Computed values

the aqueous cleavage of the Si-N bond of Si(NH2)3-NH2 (a cluster model of silicon nitride) by NH3, 3 further explicit waters, etchant at 1 mol/L, associative path
functional: LC-ωPBE-D3(BJ)/SMD//B3LYP-D4
remark: this method missed its lab check; the change with temperature is unreliable; ωB97M-V's Si-N barriers are far below those from measured etch rates
log10 k (Eyring, per bond, k in s⁻¹, 80 °C, 1 M etchant): 1.7

indium gallium oxide (amorphous, 1 In per 2 Ga), Ga atom (with a share of the trapped electrons; neighbours O at 1.86, 1.93 and 2.01 Å; nearest metal Ga at 2.59 Å; 2.78 Å from the defect) at interstitial H (charge -1; as a hydroxyl; nearest metals Ga at 2.5 Å, In at 2.7 Å, Ga at 2.8 Å, Ga at 3.0 Å and In at 3.1 Å)
functional: HSE06 on r2SCAN geometries
remark: such values missed their lab check; a learned potential made the glass; metals trap two of the electrons, and in HSE06 such forms are almost never as stable as charge +1; the sign means little, as η is near 1
gallium-71 quadrupolar coupling C_Q: 25.7 MHz
EFG asymmetry parameter η: 0.93

acid-hydrolytic rupture of the Si–N linkage of Si(NHSiH<sub>3</sub>)(NH<sub>2</sub>)<sub>2</sub>-NH<sub>2</sub> (a molecular model of silicon nitride) by H<sub>3</sub>O⁺ in aqueous media, 3 additional explicit H₂O, etchant at 1 mol L⁻¹, associative reaction path
functional: ωB97M-V/SMD//B3LYP-D4
remark: this method missed its lab check; ωB97M-V's Si-N barriers are far below those from measured etch rates
activation free energy at 25 °C (largest rise from the reactants or any earlier minimum, on or off the pathway): 26.1 kJ mol⁻¹

amorphous Mo<sub>45</sub>Si<sub>30</sub>C<sub>25</sub> (a-Mo<sub>45</sub>Si<sub>30</sub>C<sub>25</sub>), liquid-quenched
functional: DFT-PBEsol
remark: some light atoms bonded to each other; a learned potential made the glass
typical nearest-neighbor distance r<sub>NN</sub> among C atoms: 2.76 angstrom
representative nearest-Si distance for C atoms: 2.45 angstrom
representative nearest-Mo distance for C atoms: 2.09 angstrom
typical nearest-neighbor distance r<sub>NN</sub> among Si atoms: 2.51 angstrom
representative nearest-Mo distance for Si atoms: 2.48 angstrom
typical nearest-neighbor distance r<sub>NN</sub> among Mo atoms: 2.78 angstrom

wurtzite ZnO, Br dopant on an O site, defect charge +1, conc. 1E20 cm-3, w/o free-carrier scattering, directional avg.
functional: HSE06 (partly with r2SCAN force constants) + T-matrix and Boltzmann transport
remark: the same calculation in r2SCAN missed its lab check on dopants that give free carriers; the defect's scattering is probably a little low
lattice thermal conductivity suppression (1 − κ<sub>L</sub>/κ<sub>L</sub>,0) at 300 K: 38 %
excess thermal resistivity at 300 K: 11 m K/kW

gallium zinc oxide (amorphous, 1 Ga per 1 Zn), O atom (bonded to 1 Ga and 2 Zn; 3.39 Å from the defect) at interstitial H (charge -1; as a hydroxyl; nearest metals Zn at 2.5 Å, Ga at 2.6 Å, Ga at 2.6 Å, Zn at 2.7 Å and Zn at 2.9 Å)
functional: DFT (r2SCAN)
remark: such values missed their lab check; a learned potential made the glass; metals trap two of the electrons
¹⁷O quadrupole coupling constant (C_Q): 3.68 MHz
EFG asymmetry parameter η: 0.77

CaF<sub>2</sub> (111), ligand transfer F* + HCl → Cl* + HF, which hands Cl to a top Ca atom (originally bonded to 7 F), surface unit cell of 1.52 nm²
functional: transition-state theory on ωB97M-V//r2SCAN+rVV10
remark: r2SCAN+rVV10 missed its lab check on barriers; a higher saddle may lie on the way
log10(rate/s⁻¹) per free site, from the gas at 1 Torr and 150 °C: 3.8
log10(rate/s⁻¹) per free site, from the gas at 1 Torr and 250 °C: 3.6
log10(rate/s⁻¹) per free site, from the gas at 1 Torr and 350 °C: 3.4
log10 of the unimolecular rate constant in s⁻¹ at 150 °C, adsorbed state to transition state: 11.0
log10 of the unimolecular rate constant in s⁻¹ at 250 °C, adsorbed state to transition state: 11.3
log10 of the unimolecular rate constant in s⁻¹ at 350 °C, adsorbed state to transition state: 11.5

gas-phase dissociation GeMe(OMe)2 → Ge(OMe)2 + CH3
functional: CCSD(T)//ωB97X-D3(BJ)
remark: not checked against measurements
bond dissociation energy (BDE) at 0 K: 0.96 eV

aqueous-phase hydrolysis of the Si-O linkage by water in the Si(OH)F<sub>2</sub>-OSiH<sub>3</sub> cluster representing SiO<sub>2</sub>, associative mechanism, in pure water, 2 extra water molecules treated explicitly
functional: LC-ωPBE-D3(BJ)/SMD//B3LYP-D4
remark: this method missed its lab check; the change with temperature is unreliable
log10 k (Eyring, per bond, k in s⁻¹, 80 °C, pure water): 3.2
log10 k (Eyring, per bond, k in s⁻¹, 160 °C, pure water): 3.5

reaction CH<sub>2</sub>CH<sub>2</sub>CO* + O* → CHCH<sub>2</sub>CO* + OH* on the Ir(100) surface
functional: optB88-vdW//rev-vdW-DF2
remark: not checked against measurements
surface reaction energy ΔE, each adsorbate in its own cell: -0.21 eV

reactant complex of the gas-phase oxidative addition Rh(acac) + SiHCl3 → RhH(SiCl3)(acac), triplet; acac: acetylacetonate
functional: PBE0-D3(BJ)//ωB97X-D3(BJ)
remark: not checked against measurements; a ground state's spin is unsure
enthalpy relative to the separated reactants at 298 K: -84.0 kJ mol⁻¹

antipolar o-Hf<sub>0.5</sub>Zr<sub>0.5</sub>O<sub>2</sub> (100) film (Pbca, freestanding, 4 cation layers thick), indices in the a, b, c = 10.0, 5.2, 5.1 Å setting, Hf/Zr alternating plane by plane, adsorbate-free
functional: r2SCAN on r2SCAN+rVV10 geometries
remark: not checked against measurements; it may have no barrier to the lower form; only metastable
E<sub>surf</sub> (mean of both faces): 1.98 J/m²
total energy relative to the bulk m-phase (P21/c): 859.8 meV per cation
magnitude of the vacuum-level step across the film: 0.00 eV

Mo((CH3)3CN)2Cl2 adsorbed on Mo(110) precovered with 3.4 C2H5 per nm², 1.75 nm² cell
functional: optB88-vdW//rev-vdW-DF2
remark: the same calculation in rev-vdW-DF2 missed its lab check on clean surfaces; it may split as it lands; an adsorbed state may be short-lived
shift in adsorption energy vs. the clean surface (positive if weaker): 1.28 eV

cubic Al (Fm-3m), Ir randomly substituted for Al, c = 2.9/100 per lattice site
functional: DFT-PBEsol
rms displacement u<sub>rms</sub> of atoms from their lattice sites: 0.06 angstrom
largest eigenvalue of the strain tensor relative to the volume-matched perfect crystal, in any cell, accurate to within 2 points: 0.7 %

initially bare monoclinic HfO2(-111), then modified (added HCl: 3.1 per nm²), recoil ejection of HfCl from the surface, kick along the outward normal to the group HfCl as a whole, which has 5 Hf-O bonds to the surface and whose Hf lies 2.47 Å below the highest atom, 1.31 nm² cell at 0 K
functional: HSE06 on r2SCAN geometries
remark: not checked against measurements
energy cost of removing a neutral HfCl group with both fragment and surface held rigid: 20.15 eV

H2O adsorbed on Rh(111) precovered with 2.5 Me-amd per nm², 1.57 nm² cell, Me-amd: N,N'-dimethylacetamidinate
functional: RPBE//rev-vdW-DF2
remark: the same calculation in rev-vdW-DF2 missed its lab check on clean surfaces; the clean surface's cell may differ in width; it binds differently on the clean surface
shift in adsorption energy vs. the clean surface (positive if weaker): -0.12 eV

alpha-Al<sub>2</sub>O<sub>3</sub> (R-3c), Ir interstitial defect, charge 0, spin 1/2, about C1 symmetry, nucleus: O with 4 Al at 1.90 to 2.00 Å and 1 Ir at 2.48 Å, 2.48 Å from the atom with the most spin
functional: hybrid DFT (HSE06)
remark: this charge is never the stable one
¹⁷O Fermi contact term: -50.5 MHz
¹⁷O dipolar hyperfine coupling T (A∥ = a<sub>iso</sub> + 2T): -8.37 MHz
site spin magnetisation (Voronoi-cell integration): 0.058 electrons
site-projected net spin of s character (PAW sphere): 0.006 electrons
p contribution to the site's PAW-sphere spin magnetisation: 0.038 electrons

Si dangling bond back-bonded to three Si atoms near the HfSiO<sub>4</sub>/Si(001) interface, 0.5 Å into the Si from interface 2, the lower (001) face of Si against HfSiO4, total charge 0, reaction: Si• + H2O → Si-OH + H
functional: r2SCAN+rVV10
remark: one path at one site in one model; the released atom ends up bonded, not free; an end point may not be fully relaxed; more than one step, with one saddle converged; the path dips below its end; not checked against measurements
reverse activation energy: 1.07 eV

SiH<sub>4</sub>* scission to SiH<sub>3</sub>* + H* over Ni-terminated δ-phase Ni<sub>2</sub>Si (100) (lattice axes b < a < c) carrying 2.9 preadsorbed CH<sub>2</sub>CHCH<sub>2</sub> per nm², 1.05 nm² surface supercell
functional: RPBE//rev-vdW-DF2
remark: not checked against measurements; the layer rearranges into a higher form than its reference, and a lower one may exist
surface reaction energy ΔE, each adsorbate in its own cell: -0.03 eV

β-Si<sub>3</sub>N<sub>4</sub>(0001) with 6.0 × 10¹⁴ OH/cm² and 6.0 × 10¹⁴ NH/cm², etch step (*N)2SiF2 + HF(g) + H2O(g) → (*N)SiF3 + *NH + H2O(g) (HF breaking the Si-N back bond, with H2O as the proton's relay; once the site has reacted with 1 HF; the site also has a dative bond to *NH2), 1.50 nm² supercell
functional: r2SCAN+rVV10
remark: this method missed its lab check on barriers; a lower path may exist; the saddle may be that of another motion; the surface is metastable, as it has a lower form
forward barrier from the adsorbed state: 1.37 eV
transition-state energy minus the sum of the isolated reactant energies: -0.15 eV
transition-state energy relative to the adsorbed products: 1.26 eV
overall energy barrier (largest increase from any state to a subsequent one, including desorption): 1.37 eV

reaction Hf(cyclo[CCHCHCHCH])Cl3* → HfCl3* + cyclo[CCHCHCHCH]* on Si-terminated HfSi(210) (axes b < c < a)
functional: harmonic transition-state theory on optB88-vdW//rev-vdW-DF2
remark: the same calculation in rev-vdW-DF2 missed its lab check on barriers; the saddle has no imaginary mode on a rigid slab
log10(k<sub>rev</sub>/s⁻¹) at 300 °C, per site at unit coverages: 9.1

hydrolytic Ge–O scission in aqueous acid (H<sub>3</sub>O⁺) of the Ge(OH)<sub>3</sub>-OSiH<sub>3</sub> cluster representing the oxide of SiGe, 2 additional explicit H₂O, etchant at 1 mol L⁻¹, associative reaction path
functional: LC-ωPBE-D3(BJ)/SMD//B3LYP-D4
remark: this method missed its lab check; probably too high, as the hydronium must stay beside the bond
Gibbs free energy of the reactant complex relative to the separated reactants at 25 °C: 26.8 kJ mol⁻¹
free energy of intermediate 1 (adduct) at 25 °C with respect to the separated reactants: 45.8 kJ mol⁻¹
Gibbs free energy change from the isolated reactants to the second transition state (hydrogen transfer) at 25 °C: 61.6 kJ mol⁻¹
Gibbs free energy change from the separated reactants to the second intermediate, an adduct, at 25 °C: 48.3 kJ mol⁻¹
G(TS3, Ge-O breaking + H transfer) − G(separated reactants) at 25 °C: 54.8 kJ mol⁻¹
Gibbs free energy change from the separated reactants to the product complex at 25 °C: 42.2 kJ mol⁻¹

an extra C atom in amorphous Al60Ti40, in one cell, at the highest saddle of the easiest endless path, with nearby atoms Al 1.94, Ti 2.01, Ti 2.01, Ti 2.07, Al 2.13 Å away, without zero-point energy
functional: DFT (r2SCAN)
remark: not checked against measurements; for H in metallic glasses such barriers are mostly above the measured ones; a learned potential made the glass
activation energy for carbon permeation per atom, relative to diamond: 0.84 eV
E<sub>a</sub> for diffusion: 2.06 eV

w-BeO:Mg with Mg at 25% of cation sites, σ = 0, Be<sub>36</sub>Mg<sub>12</sub>O<sub>48</sub> SQS (one configuration), homogeneous P reversal, wurtzite → h-BN-like → inverted wurtzite
functional: DFT (LDA)
½ΔP on switching, c-axis component: 107.2 μC/cm²

cubic HfN (Fm-3m), Ga interstitial migration
functional: RPBE on r2SCAN geometries
remark: not checked against measurements
E<sub>int</sub> − E<sub>min</sub>, with E<sub>int</sub> for the true interstitial and E<sub>min</sub> for the lowest-energy form, on a host site: 3.22 eV

indium gallium oxide (amorphous, 2 In per 1 Ga), O atom (bonded to 2 In and 1 Ga; 2.66 Å from the defect) at an O vacancy holding one H (charge -1; as H on metal; the missing O was bonded to 2 In and 1 Ga; nearest metals Ga at 1.8 Å, In at 2.0 Å, In at 2.4 Å, In at 3.4 Å and In at 3.5 Å)
functional: HSE06 on r2SCAN geometries
remark: such values missed their lab check; a learned potential made the glass; it may ionize in a larger cell; metals trap two of the electrons, and in HSE06 such forms are almost never as stable as charge +1; includes a lasting rearrangement of the glass
¹⁷O quadrupole coupling constant (C_Q): 4.06 MHz

CH<sub>3</sub>CH(CH<sub>3</sub>)OH/Ru(0001) with 2.5 acac nm⁻² preadsorbed, 1.59 nm² cell, acac: acetylacetonate
functional: optB88-vdW//rev-vdW-DF2
remark: the same calculation in rev-vdW-DF2 missed its lab check on clean surfaces; the clean surface's cell may differ in width
shift in adsorption energy vs. the clean surface (positive if weaker): -0.16 eV

reaction NiCp(NO)* → Ni(NO)* + (Cp)* on Al/Ni-terminated NiAl(110) precovered with 10.7 H per nm², 0.94 nm² surface supercell
functional: rev-vdW-DF2
remark: this method missed its lab check on clean surfaces' barriers; the layer rearranges into a higher form than its reference, and a lower one may exist; the barrier may be too high, as the path starts above the reactants' lowest state; the saddle has no imaginary mode on a rigid slab
barrier height from the adsorbed reactant to the transition state: 3.33 eV

a-SiO<sub>2</sub> (normal density, bond-switching model), one Xe atom
functional: rev-vdW-DF2 on r2SCAN+rVV10 geometries
remark: not checked against measurements; the glass is a bond-switching model
E<sub>sol</sub> (most stable site, vs. free gas, < 0 if bound, median of 5 cells): -0.21 eV

short-circuited Ru(0001)/wurtzite Al<sub>0.67</sub>Sc<sub>0.33</sub>N(0001)/Ru(0001) capacitor, 8 cation planes thick, ordered alloy with zigzag chains of the rarer cation, hcp Ru strained to fit the film, abrupt single-domain model, with 1/3 N removed for each outermost cation at its top interface, polarized toward the top interface
functional: PBEsol on r2SCAN+rVV10 geometries
remark: not checked against measurements; includes any change in the interface's reconstruction
energy change from the stoichiometric interface (relative to N2 at 0 K, uncorrected): 2.55 eV per N removed

α-Ge, Ge vacancy adjacent to substitutional Sb, at the measured lattice, charge -2, spin 1/2, about Cs symmetry, nucleus: Ge with 4 Ge at 2.46 to 2.53 Å, 2.53 Å from the atom with the most spin, mean of 2 alike
functional: hybrid DFT (HSE06)
remark: probably depends on the cell's size; the isotropic part lacks core polarization
isotropic hyperfine coupling A<sub>iso</sub> of the ⁷³Ge nucleus: -22.2 MHz
⁷³Ge dipolar hyperfine constant T (A∥ = a<sub>iso</sub> + 2T): -3.40 MHz

indium zinc oxide (amorphous, 1 In per 2 Zn), In atom (bonded to 5 O; to 6 O without the defect; 2.81 Å from the defect) at an O vacancy (charge +2; the missing O was bonded to 2 In and 2 Zn; nearest metals In at 2.4 Å, Zn at 2.5 Å, Zn at 2.7 Å, In at 2.8 Å and Zn at 2.9 Å)
functional: HSE06 on r2SCAN geometries
remark: such values missed their lab check, which had only other elements; a learned potential made the glass; includes a lasting rearrangement of the glass
indium-115 quadrupolar coupling C_Q: 206 MHz